With r²SCANh, we obtain for triclinic Gd3CuO6 (space group #2) a band gap calculated with the r2SCANh hybrid functional of 1.77 eV and a ΔEg (smallest vertical gap minus band gap, r²SCANh) of 0.34 eV.